With r2SCAN meta-GGA, we obtain for Cu transport along the Σ11 (113)/[1-10] symmetric tilt grain boundary in face-centred cubic Ir (remark: this method missed its lab check) a segregation energy relative to the most stable site in bulk Ir (negative = favourable) of -0.22 eV.

With DFT (PBEsol), we obtain for Zr migration along the Ti-terminated Ir(111)/TiN(111) coincidence interface (periodic interface cell with 16:13 surface cells, 13.9° between the lattices, TiN strain 0.8% × 0.8%) (remark: the same calculation in r2SCAN missed its lab check; an idealized interface; metastable, as the host can rebuild around the defect) a segregation energy relative to the most stable site in bulk Ir (negative = favourable) of -0.03 eV.